{"compound": "Ru_Al at the 35.4° Σ27 (1 4̄ 1)/(1̄1 4̄ 5) asymmetric GB in RuAl (CsCl structure)", "system": "lowest-energy configuration found, 1.77 antisites/nm²", "method": "DFT-r2SCAN", "remark": "not checked against measurements", "avg. segregation energy per anti-site atom (ref. substitutional site in bulk RuAl, negative = attractive) [eV]": -0.54}
{"compound": "P_Al substitutional defect at the coincidence-site interface of RuAl(110) and TiN(111) with Ti termination of TiN", "system": "Γ = 1/1.64 atoms/nm², 13:21 interface supercell, twisted by 11.3°, TiN lattice strained 1.7% and -1.2%", "method": "RPBE", "remark": "not checked against measurements; an idealized interface, with no sites tried inside the TiN", "lowest segregation energy, referenced to a substitutional site in bulk RuAl (negative values favour segregation) [eV]": -0.69}